First-principles data

Formula & Space group & System & Method & Remark & Result \\
\hline
LaRh6Sn4 & P-6m2 & In substituting for Sn (9-fold site), 1 in 12 & MS-B86bl & doubtful: it includes the strain energy of another functional's geometry & energy of substitution 1.07 eV \\
Li$_{3}$Ag$_{2}$O$_{4}$ & C2/m & - & DFT (PBEsol) & - & volumetric mass density 5.074 g/cm^3; average nearest-neighbor distance ⟨d$_{NN}$⟩ 1.958 Å; unit cell dimension a 10.39 Å; unit-cell edge length b 3.008 Å; length of lattice vector c 7.267 Å; β (conventional cell) 120.0 degrees \\